Computed values

monoclinic ZrO2 (P2_1/c), Ge_Zr–Al_Zr, charge -1, atom: Ge with 5 O at 1.83 to 1.95 Å, part of the defect; r2SCAN ΔSCF (remark: such values missed their lab check); Ge 2p core-level shift with respect to Ge_Zr in the 0 charge state: -0.10 eV; Ge 2p initial-state CLS vs. Ge_Zr (q = 0): -0.12 eV; Ge 2p XPS shift due to final-state effects (referenced to germanium substituting for zirconium in the 0 charge state): 0.02 eV
AuAl2 (Fm-3m), Br at a vacancy trap on the Al sublattice, Br with 4 Au and 6 Al neighbors; PBEsol on rescaled r2SCAN geometries (remark: not checked against measurements; the lowest interstitial has a host atom off its site, which may take a high barrier to reach; in the undisturbed crystal it would dissolve less, bind to vacancies much more strongly and perhaps move faster); Eb of interstitial Br to the vacancy (no ZPE, Eb > 0 for attraction): 2.66 eV; zero-point-corrected vacancy binding energy E_bind of interstitial Br (ZPE from r2SCAN, positive when binding is favorable): 2.66 eV
HfZrO4 (Pc), Si_Hf–N_O, polar orthorhombic phase, Hf and Zr in alternate (001) planes, charge 0, spin 1/2, on the O site with 2 Hf and 1 Zr at a mean 2.11 Å, about C1 symmetry, nucleus: O with 1 Si at 1.98 Å, 2 Zr at 2.15 to 2.31 Å and 1 Hf at 2.18 Å, 2.64 Å from the atom with the most spin; HSE06 (remark: this charge is never the stable one); ¹⁷O hyperfine coupling (Axx + Ayy + Azz)/3: -8.87 MHz; uniaxial hyperfine constant b of the oxygen-17 nucleus (A∥ = a + 2b): -4.05 MHz; CQ(¹⁷O): -1.77 MHz; electric field gradient asymmetry parameter: 0.40; Voronoi spin population of the atom: 0.023 electrons; atomic s spin population ρs (PAW sphere): 0.001 electrons
θ-Al2O3 (C2/m), N on O's site next to a vacancy of Al, charge +4, at a 3-fold site of O, Cs symmetry, local vibrational mode: the highest of 3; r2SCAN (remark: its lab check passed, but had no case like this; the structure may be metastable in r2SCAN); ν_harm(¹⁵N) − ν_harm(¹⁴N) for isotopic substitution of the defect N: -34.1 cm^-1; Δω_harm (¹⁶O → ¹⁸O at an O site 1.25 Å from the defect N): -13.0 cm^-1
OH-covered a-InGaZnO4 with 6.9 OH nm⁻², reaction O-H* + O-SiH2I* → (O)2SiH2* + HI (later ligand exchange; following O-H* + SiH2I2 → O-SiH2I* + HI; the grafted Si is bonded to one O of the surface), surface supercell of 1.16 nm²; r2SCAN+rVV10 (remark: this method missed its lab check on barriers; one patch of a glass that a learned potential made; the forward barrier counts from a state in which a bond has already changed; the saddle may be that of another motion); energy barrier measured from an intermediate: 0.61 eV; reverse activation energy from an intermediate: 1.07 eV; overall energy barrier including desorption (largest rise from any state to a later one): 0.99 eV
As dangling bond (backed by one As, one Ga and one In) with added NH2 near the interface of Al2O3 on As-terminated In0.5Ga0.5As(001), depth 0.9 Å in the In0.5Ga0.5As, upper As-terminated (001) face against Al2O3, interface 1; HSE06 (remark: one site in one model; the site was built around H, so may be tight; a lower structure may be missing; the passivant also bonds to other atoms; its depth differs with its charge; not checked against measurements); passivation reaction energy (negative if exothermic) exchanging atoms with N2 molecules and H2 molecules at a Fermi level at mid-gap of In0.5Ga0.5As: -1.24 eV; ΔEr of passivation by NH3 releasing 1/2 H2 (ΔEr < 0 exothermic), EF = midgap of In0.5Ga0.5As: -0.13 eV
Ti(CH3CH(CH3)O)4 adsorbed on Si-terminated C54-TiSi2(111) precovered with 2.8 CH3CH(CH3)O per nm², A = 1.82 nm²; RPBE//rev-vdW-DF2 (remark: the same calculation in rev-vdW-DF2 missed its lab check on clean surfaces; the surface itself rearranges; the search may have missed a lower arrangement of the layer; the clean surface was searched harder than the layer; it binds differently on the clean surface); change in adsorption energy relative to the clean surface (positive = weaker binding): 0.66 eV
the reaction CCHCHCHC* → CCHCHCC* + H* on Al/Co-terminated CoAl(110) precovered with 13.2 Al per nm², 0.91 nm² cell; rev-vdW-DF2 (remark: this method missed its lab check on clean surfaces' barriers; the surface itself rearranges); activation barrier relative to the adsorbed reactant: 1.38 eV; reverse activation barrier from the separately adsorbed products: 1.02 eV; ΔΔE_TS (covered − clean, each vs. gas phase): 0.79 eV
hydroxylated (-111) surface of monoclinic HfO2, with 2.3 terminal and 2.3 bridging OH per nm², one impact of a neutral 25 eV Ar atom, impinging normally, impact parameters 0.89 Å (O, 1.8 Å below the top) and 1.97 Å (O, 1.3 Å below the top), slab 0 K; r2SCAN molecular dynamics (remark: one trajectory, not a mean); Ar projectile depth at deepest penetration (from the topmost host atom, positive downward): 1.16 angstrom; minimum over time of the distance from the projectile to the nearest H atom: 2.47 angstrom; minimum over time of the distance from the projectile to the nearest Hf atom: 1.83 angstrom; minimum over time of the distance from the projectile to the nearest O atom: 1.74 angstrom
bare TiN(111), ending in Ti, surface Ti atom (bonded to 3 N, and to 2 O of the adsorbate; 0.1 Å above the adsorbate-free surface's top heavy atom) beside reacted RuO4 (split into Ru (on Ti) and 4 × O (on Ti)), coverage 1.08 × 10¹⁴ cm⁻²; RPBE ΔSCF on r2SCAN+rVV10 geometries (remark: its lab check passed, but had no case like this; its calibration, in a metal, may not carry over; other products may be lower); binding energy of the Ti 2p3/2 photoemission line (zero at the Fermi level, calibrated using one measured line): 454.84 eV
diamond-cubic Ge, V_Ge–N_Ge, at the measured lattice, charge 0, spin 1/2, about Cs symmetry, nucleus: Ge with 4 Ge at 2.44 to 2.47 Å, 4.17 Å from the atom with the most spin, mean of 2 alike; PBEsol on HSE06 geometries (remark: probably depends on the cell's size; sensitive to the k-mesh); Voronoi spin population of the atom: 0.032 electrons
GaN (P63mc) with Pb on 2.78% of the Ga sites (1.2×10²¹ cm⁻³), periodic array of neutral dopants, at the undoped r2SCAN lattice, no spin-orbit coupling; LAK on r2SCAN geometries (remark: not checked against measurements; one dopant per cell can't show mixed charge states); host-band free-carrier count per dopant: 0.00
short-circuited TiN(111)/Pca2_1-Hf0.5Zr0.5O2(001)/TiN(111) heterostructure with each electrode terminated by its N plane, ordered-alloy film of 8 cation layers, rocksalt TiN strained to the film lattice, monodomain with sharp interfaces, P relative to cubic fluorite, 1/2 O added per outermost cation at the top interface, P directed toward the top electrode; PBEsol on r2SCAN+rVV10 geometries (remark: not checked against measurements; an electrode reconstructed); out-of-plane electric field E_film (negative if opposed to the polarization P): 2.2 MV/cm
anatase TiO2 (I4_1/amd), Co_Ti defect, overall spin moment 4 μB when the defect charge is -1, 3 μB when it is -2; DD-r2SCAN + one-dimensional multiphonon theory with HSE06 coupling (remark: from an extrapolated curve; such values missed their lab check badly, and real capture can be far faster); electron capture cross-section σn at 300 K via direct multiphonon emission, defect charge q = -1 before capture: 5.2e-17 cm²
Si(111), with one Cl on each top Si atom, etch step (*Si)3SiCl + Br(g) → (*Si)2SiBrCl + *Si• (Br• breaking the Si-Si back bond), 1.15 nm² cell; RPBE//r2SCAN+rVV10 (remark: not checked against measurements; without the halogen atom's spin-orbit coupling); E_ads before reaction (negative = bound): -0.04 eV; reaction energy with the separated reactants as the zero of energy: 1.27 eV
dissociation of adsorbed CHOH into COH* and H* on Al-terminated ZrAl3(110) (D0₂₃ structure); harmonic transition-state theory on r2SCAN+rVV10//rev-vdW-DF2 (remark: the same calculation in rev-vdW-DF2 missed its lab check on barriers); log10 k_fwd (s⁻¹) at 200 °C: 1.8; log10 k_fwd (s⁻¹) at 300 °C: 3.7; log10 k_fwd (s⁻¹) at 400 °C: 5.0; log10 of the backward rate constant in site⁻¹ s⁻¹ at 300 °C and unit coverages: 7.4
Pt (Fm-3m), Nb on Pt's site at the top of the slip by 1/6[11-2] on (111); RPBE on r2SCAN geometries (remark: not checked against measurements); segregation energy at the site closest to the fault plane (negative = bound): -0.055 eV; ΔE_seg (most favorable site near the fault, negative = segregation favored): -0.079 eV
ZrN (100) surface, bare before adsorption, with 2.4 × 10¹⁴ Cl atoms/cm² adsorbed, cell area 0.84 nm²; r2SCAN+rVV10; no. of broken back bonds (whole cell): 0
amorphous In-Ga-Zn-O (In:Ga:Zn = 5:1:3), O atom (bonded to 2 In and 1 Ga; 3.93 Å from the defect) at interstitial H (charge -1; as H on metal; nearest metals In at 1.8 Å, In at 2.0 Å, Zn at 2.5 Å, Zn at 2.7 Å and In at 2.9 Å); LAK on r2SCAN geometries (remark: such values missed their lab check; a learned potential made the glass; usually not the lowest form at this charge); C_Q (e²qQ/h) of ¹⁷O: 3.58 MHz
amorphous In-Ga-Zn-O (In:Ga:Zn = 1:3:2), O vacancy (charge +2); r2SCAN (remark: not checked against measurements; a learned potential made the glass; without the cell's charged background, about 0.2 eV higher per unit of positive charge; with the core hole its sign may differ; some sites include a lasting rearrangement of the glass); mean of 33 per-site averages of the initial-state O 1s XPS binding energy shift for oxygen within 4 Å of the defect, with respect to the same atoms in its absence: 0.18 eV; minimum over 33 defect sites of the mean initial-state O 1s core-level binding-energy shift of O atoms within 4 Å of the defect, relative to the same atoms without the defect: -0.13 eV; highest of 33 per-site averages of the initial-state O 1s XPS binding energy shift for oxygen within 4 Å of the defect, with respect to the same atoms in its absence: 0.52 eV
Te on Se's site beside a vacancy of Se across the layer in free-standing monolayer 2H-WSe2; r2SCAN+rVV10 (remark: such values missed their lab check); charge-state transition level (0/-1) referenced to the VBM: 1.53 eV; charge-state transition level (0/-1) under the CBM: 0.18 eV; (0/-1) charge transition level relative to the vacuum level: -3.82 eV
MoC (P-6m2), Na_Mo defect, chemical potentials bounded by the elemental phases or spontaneous vacancy formation, competing compounds not considered; PBEsol on r2SCAN geometries (remark: not checked against measurements); dissolution energy of Na from bulk Na (Mo-rich): 6.11 eV; dissolution energy of Na from bulk Na (C-rich): 5.66 eV
formation of SiHCl2* and Cl* from SiHCl3* on the Co/Si-terminated CoSi(100) slab with Co preadsorbed at an areal density of 20.5 nm⁻², A = 1.17 nm²; RPBE//rev-vdW-DF2 (remark: it binds differently on the clean surface; further bonds break past the saddle); ΔΔE_TS (covered − clean, each vs. gas phase): 0.77 eV
a-SiO2 surface with an areal OH density of 4.1 × 10¹⁴ cm⁻², reaction O-SiMe2Cl* + H2O → O-SiMe2(OH)* + HCl (co-reactant's ligand exchange; following O-H* + SiMe2Cl2 → O-SiMe2Cl* + HCl; the grafted Si is bonded to one O of the surface), simulation cell of area 1.45 nm²; HSE06-D3(BJ)//r2SCAN+rVV10 with a CCSD(T) cluster correction (remark: not checked against measurements; one patch of a glass that a learned potential made); adsorption energy E_ads of the reactant (negative = exothermic): -0.46 eV; final-state energy with the by-product desorbed, referenced to the isolated reactants: -0.13 eV; energy of reaction with all products still adsorbed, relative to the isolated reactants: -0.42 eV; energy required to desorb the gaseous product: 0.29 eV
one adsorbed O atom on an Cu(110) substrate; PBEsol (remark: not checked against measurements); ΔE_ads from the free atom (negative = exothermic): -5.113 eV
the reaction N2O* → NO* + N* on Ru(0001) precovered with 3.1 Me-amd per nm², 1.59 nm² cell, Me-amd: N,N'-dimethylacetamidinate; harmonic transition-state theory on optB88-vdW//rev-vdW-DF2 (remark: the same calculation in rev-vdW-DF2 missed its lab check on clean surfaces' barriers; the layer rearranges into a higher form than its reference, and a lower one may exist); log10 of the backward rate constant in site⁻¹ s⁻¹ at 300 °C and unit coverages: -7.7
Rh in place of one Si atom in the top plane of the Si-terminated hexagonal MoSi2(10-11) surface; BEEF-vdW on rescaled rev-vdW-DF2 geometries (remark: the same calculation in rev-vdW-DF2 missed its lab check on pure metals); E_f(Rh_Si) with respect to solid Rh and Si: 0.60 eV; energy of the impurity at this site relative to the same kind of site 4.5 Å deep (negative means more stable here): -0.87 eV
α-AlF3(01-12) at its fivefold-coordinated site, ligand transfer F* + Al(C2H5)3 → C2H5* + AlF(C2H5)2, which hands C2H5 to a top Al atom (originally bonded to 5 F), cell area 1.92 nm²; RPBE//r2SCAN+rVV10 (remark: not checked against measurements); energy of the most stable bound configuration located relative to reactants at infinite separation: -0.64 eV
SiH3CH3(ads) → SiH2CH3(ads) + H(ads) on Si-terminated PtSi(011), axes b < a < c, at an F precoverage of 7.6 nm⁻², A = 1.58 nm²; harmonic transition-state theory on r2SCAN+rVV10//rev-vdW-DF2 (remark: the same calculation in rev-vdW-DF2 missed its lab check on clean surfaces' barriers; the surface itself rearranges; the layer rearranges into a lower form than its reference; an adsorbed state may be short-lived; the layer has a lower arrangement that the search missed; the saddle has no imaginary mode on a rigid slab; counts from the reactant's rearranged layer; the top may be too high, as its layer is in a higher form than the reactant's; may include a further rebuilding of the surface); log10 of the backward rate constant in site⁻¹ s⁻¹ at 300 °C and unit coverages: 5.8
amorphous ternary oxide containing gallium and zinc in a mole ratio of 2 to 1, O atom (bonded to 3 Ga; 3.29 Å from the defect) at an O vacancy (charge 0; the missing O was bonded to 2 Ga and 1 Zn; nearest metals Ga at 1.4 Å, Zn at 1.7 Å, Ga at 1.8 Å, Zn at 3.3 Å and Ga at 3.5 Å); LAK on r2SCAN geometries (remark: such values missed their lab check; a learned potential made the glass); C_Q (e²qQ/h) of ¹⁷O: 4.74 MHz
iridium(ethylcyclopentadienyl)(cyclo-CH2CHCHCHCHCH) adsorbate on the Ir(100) surface; rev-vdW-DF2 (remark: an adsorbate's ring lies on the surface, and has nearly left its metal); shortest bond between an Ir atom of the adsorbate and an Ir atom of the surface: 2.46 angstrom; minimum adsorbate–surface C–Ir distance: 2.13 angstrom; longest intra-adsorbate C-C bond length: 1.54 angstrom; maximum Ir-C bond length within the adsorbate: 2.24 angstrom
the gas-phase oxygen transfer Ru(CH3)Cp(CO) + N2O → RuO(CH3)Cp(CO) + N2; ωB97X-D3(BJ); entropy of reaction at 298 K and 1 bar: 3.8 J/(mol K); zero-point energy difference (products minus reactants): -4.4 kJ/mol